Computed values

InGaZnO4, recoiling O atom, layered, Ga/Zn-ordered structure, axes b < a < c, bonded to 2 Ga and 2 Zn, 182-atom cell at 0 K, kicked about 3° off the line of one of its bonds, away from that neighbour, 62° from pointing at a bonded neighbour, 102° from the c axis, on a line that passes 1.0 Å from the O atom 4.2 Å ahead, one trajectory after a recoil of 15.7 eV | r²SCAN molecular dynamics | number of vacant Ga sites left: 0.00 | number of vacant In sites left: 0.00 | number of vacant O sites left: 1 | number of vacant Zn sites left: 0.00 | number of atoms left out of place (interstitial, shifted or on another element's site): 2 | number of atoms that took a like atom's site: 0.00